DFT results

Q: What does LAK on r2SCAN geometries give for an O atom (bonded to 2 In and 1 Ga at 1.88 to 2.20 Å) in amorphous In-Ga-Zn oxide (In:Ga:Zn = 2:1:2) (defect-free, quenched sample 6) (remark: such values missed their lab check; a learned potential made the glass)?
A: The ¹⁷O quadrupole coupling C_Q (eQV_zz/h) is 3.79 MHz.

Task: estimate the r2SCAN result for an O atom (bonded to 2 In and 2 Zn; 3.74 Å from the defect) at interstitial H (charge -1; as a hydroxyl; nearest metals Zn at 2.4 Å, Ga at 2.5 Å, Ga at 2.5 Å, Ga at 2.6 Å and Zn at 3.3 Å) in amorphous In-Ga-Zn oxide (In:Ga:Zn = 2:1:3) (remark: such values missed their lab check; a learned potential made the glass; metals trap two of the electrons, and in HSE06 such forms are almost never as stable as charge +1; includes a lasting rearrangement of the glass).
Answer: ¹⁷O quadrupole coupling C_Q (eQV_zz/h) -3.47 MHz and asymmetry parameter of the nuclear quadrupole interaction 0.50

Q: What does HSE06 on r2SCAN geometries give for an O atom (bonded to 2 Ga and 1 Zn; 2.76 Å from the defect) at an O vacancy (charge 0; the missing O was bonded to 3 Ga; nearest metals Ga at 1.5 Å, Ga at 1.6 Å, Ga at 2.2 Å, Ga at 3.1 Å and Zn at 3.5 Å) in amorphous Ga-Zn oxide (Ga:Zn = 5:1) (remark: such values missed their lab check; a learned potential made the glass)?
A: The ¹⁷O quadrupole coupling C_Q (eQV_zz/h) is 5.37 MHz.

Task: estimate the LAK on r2SCAN geometries result for an O atom (bonded to 4 Zn; 3.88 Å from the defect) at an O vacancy holding one H (charge -1; as H on metal; the missing O was bonded to 1 Ga and 2 Zn; nearest metals Ga at 1.8 Å, Zn at 1.9 Å, Zn at 2.5 Å, Ga at 2.9 Å and Zn at 3.4 Å) in amorphous In-Ga-Zn-O (In:Ga:Zn = 1:3:6) (remark: such values missed their lab check; a learned potential made the glass; it may ionize in a larger cell; metals trap two of the electrons, and in HSE06 such forms are almost never as stable as charge +1).
Answer: ¹⁷O quadrupole coupling C_Q (eQV_zz/h) 2.40 MHz

Task: estimate the r2SCAN result for an O atom (bonded to 2 Ga and 1 Zn; 2.72 Å from the defect) at an O vacancy holding one H (charge +1; as H on metal; the missing O was bonded to 2 Ga and 1 Zn; nearest metals Ga at 1.7 Å, Zn at 3.0 Å, Ga at 3.0 Å, Ga at 3.2 Å and Ga at 3.5 Å) in non-crystalline Ga-Zn oxide of metal composition Ga:Zn = 2:1 (remark: such values missed their lab check; a learned potential made the glass; includes a lasting rearrangement of the glass).
Answer: ¹⁷O quadrupole coupling C_Q (eQV_zz/h) 4.51 MHz and asymmetry parameter of the nuclear quadrupole interaction 0.25

Q: What does LAK on r2SCAN geometries give for an O atom (bonded to 1 Ga and 2 Zn; 3.57 Å from the defect) at interstitial H (charge +1; as a hydroxyl; nearest metals Zn at 2.4 Å, Zn at 2.5 Å, Zn at 2.6 Å, Zn at 3.2 Å and Zn at 3.2 Å) in non-crystalline Ga-Zn oxide of metal composition Ga:Zn = 1:2 (remark: such values missed their lab check; a learned potential made the glass)?
A: The ¹⁷O quadrupole coupling C_Q (eQV_zz/h) is -3.28 MHz.

Task: estimate the r2SCAN result for an O atom (bonded to 4 In; to 3 In without the defect; 3.44 Å from the defect) at an O vacancy holding one H (charge -1; as H on metal; the missing O was bonded to 3 In and 1 Zn; nearest metals In at 2.1 Å, In at 2.1 Å, Zn at 2.2 Å, In at 2.6 Å and Zn at 3.7 Å) in amorphous In-Ga-Zn-O (In:Ga:Zn = 10:1:1) (remark: such values missed their lab check; a learned potential made the glass; it may ionize in a larger cell; metals trap two of the electrons, and in HSE06 such forms are almost never as stable as charge +1).
Answer: ¹⁷O quadrupole coupling C_Q (eQV_zz/h) 4.30 MHz and asymmetry parameter of the nuclear quadrupole interaction 0.29

Q: What does r2SCAN give for an O atom (bonded to 1 In and 2 Ga; to 3 In and 1 Ga without the defect; 1.88 Å from the defect) at an O vacancy (charge +2; the missing O was bonded to 2 In and 2 Ga; nearest metals Ga at 2.0 Å, Ga at 2.1 Å, In at 2.6 Å, In at 2.7 Å and In at 3.6 Å) in non-crystalline In-Ga oxide of metal composition In:Ga = 3:1 (remark: such values missed their lab check; a learned potential made the glass)?
A: The ¹⁷O quadrupole coupling C_Q (eQV_zz/h) is 5.93 MHz and the asymmetry parameter of the nuclear quadrupole interaction is 0.34.

Task: estimate the HSE06 on r2SCAN geometries result for an O atom (bonded to 1 In, 1 Ga and 1 Zn; 3.37 Å from the defect) at an O vacancy (charge +2; the missing O was bonded to 1 Ga and 2 Zn; nearest metals Zn at 2.4 Å, Zn at 2.5 Å, Ga at 3.0 Å, Zn at 3.1 Å and Ga at 3.3 Å) in amorphous In-Ga-Zn-O (In:Ga:Zn = 1:1:2) (remark: such values missed their lab check; a learned potential made the glass).
Answer: ¹⁷O quadrupole coupling C_Q (eQV_zz/h) 4.89 MHz

Task: estimate the r2SCAN result for an O atom (bonded to 2 Ga and 1 Zn; 3.82 Å from the defect) at an O vacancy holding one H (charge +1; as H on metal; the missing O was bonded to 1 In, 1 Ga and 1 Zn; nearest metals Ga at 2.1 Å, Zn at 2.1 Å, In at 2.7 Å, Ga at 2.7 Å and Zn at 3.1 Å) in amorphous In-Ga-Zn-O (In:Ga:Zn = 1:4:1) (remark: such values missed their lab check; a learned potential made the glass).
Answer: ¹⁷O quadrupole coupling C_Q (eQV_zz/h) 6.24 MHz and asymmetry parameter of the nuclear quadrupole interaction 0.23

Q: What does LAK on r2SCAN geometries give for an O atom (bonded to 2 In and 1 Ga at 1.91 to 2.12 Å) (the higher in coupling of 2 such) in non-crystalline In-Ga oxide of metal composition In:Ga = 1:1 (defect-free, quenched sample 8) (remark: such values missed their lab check; a learned potential made the glass; the sign means little, as η is near 1)?
A: The ¹⁷O quadrupole coupling C_Q (eQV_zz/h) is -3.55 MHz.

Task: estimate the r2SCAN result for an O atom (bonded to 1 In and 2 Ga; 3.87 Å from the defect) at interstitial H (charge -1; as a hydroxyl; nearest metals Ga at 2.5 Å, Ga at 2.6 Å, In at 2.8 Å, In at 3.0 Å and In at 3.1 Å) in non-crystalline In-Ga oxide of metal composition In:Ga = 1:2 (remark: such values missed their lab check; a learned potential made the glass; metals trap two of the electrons, and in HSE06 such forms are almost never as stable as charge +1; includes a lasting rearrangement of the glass).
Answer: ¹⁷O quadrupole coupling C_Q (eQV_zz/h) 6.29 MHz and asymmetry parameter of the nuclear quadrupole interaction 0.28